Simulation summary

At the HSE06@PBE level, ordered Cd$_{0.5}$Zn$_{0.5}$SnO$_3$ [R3, #146] (uniaxial strain ∥ [11$\bar{2}$0]: -1%) shows a theoretical direct gap E$_g$,dir of 3.015 eV.